Crystal  Space group  System  Theory  Result
scandium copper oxide (Sc$_3$CuO)  Pm$\bar{3}$m  -  GGA-PBEsol  density of states within about 0.2 eV of the Fermi energy 1.026 states/eV per atom; Voigt–Reuss–Hill shear modulus 67.59 GPa; E$_{VRH}$ 169.0 GPa; elastic constant C$_{11}$ 207.9 GPa; elastic constant C$_{12}$ 65.33 GPa; elastic constant C$_{44}$ 65.24 GPa
CdI2-type VTe$_2$  -  -  HSE06+D3(BJ)  density of states within about 0.2 eV of the Fermi energy 0.385 states/eV per atom; spin polarization near the Fermi level 44.27 %; maximum local spin moment 1.832 μB
V$_2$TaSn intermetallic  Cmcm  -0.75% biaxial strain in the (001) plane  revTPSS  density of states within about 0.2 eV of the Fermi energy 0.850 states/eV per atom
rhodium phosphide (RhP)  Cmcm  -  r²SCAN  density of states within about 0.2 eV of the Fermi energy 0.563 states/eV per atom; mean Fermi velocity ⟨v$_F$⟩ 3.969 10⁵ m/s; free-carrier plasma energy averaged over all directions 4.448 eV; bulk resistivity × MFP, directional mean 12.78 10⁻¹⁶ Ω m²
calcium zinc germanide (CaZnGe)  F$\bar{4}$3m  -  r²SCAN  density of states within about 0.2 eV of the Fermi energy 0.079 states/eV per atom
Zr$_2$CO  Pmma  on the lattice of Zr2CN  BEEF-vdW  density of states within about 0.2 eV of the Fermi energy 0.267 states/eV per atom
HfTaCSb  P$\bar{6}$m2  -  HSE  density of states within about 0.2 eV of the Fermi energy 0.279 states/eV per atom
WMoAl$_2$ intermetallic  Cmmm  -  GGA-PBEsol  density of states within about 0.2 eV of the Fermi energy 0.610 states/eV per atom; mean Fermi velocity ⟨v$_F$⟩ 6.577 10⁵ m/s; free-carrier plasma energy averaged over all directions 7.437 eV; bulk resistivity × MFP, directional mean 6.865 10⁻¹⁶ Ω m²
lanthanum tantalum arsenide (LaTaAs$_2$)  R$\bar{3}$m  -  r²SCAN  density of states within about 0.2 eV of the Fermi energy 0.393 states/eV per atom; mean Fermi velocity ⟨v$_F$⟩ 4.210 10⁵ m/s; free-carrier plasma energy averaged over all directions 3.072 eV; in-plane Drude plasma frequency 3.269 eV; intraband plasma energy for polarisation parallel to the c axis 2.636 eV; bulk resistivity × MFP, directional mean 23.94 10⁻¹⁶ Ω m²
CaLaIn$_4$ intermetallic  Imm2  -3% uniaxial strain along [100], other dimensions held  GGA-PBEsol  density of states within about 0.2 eV of the Fermi energy 0.542 states/eV per atom; energy difference ΔE with respect to the unstrained lattice 7.682 meV atom⁻¹; σ (uniaxial, tension positive) -3.175 GPa
TaPt$_2$ intermetallic  Cmcm  +4.5% shear strain between [001] and [100]  optB86b-vdW  density of states within about 0.2 eV of the Fermi energy 0.406 states/eV per atom
zirconium titanium arsenide (ZrTiAs$_2$)  P$\bar{3}$m1  -  GGA-PBEsol  density of states within about 0.2 eV of the Fermi energy 0.710 states/eV per atom; Voigt–Reuss–Hill shear modulus 42.53 GPa; E$_{VRH}$ 114.4 GPa; elastic constant C$_{11}$ 181.2 GPa; elastic constant C$_{12}$ 88.14 GPa; elastic constant C$_{13}$ 93.98 GPa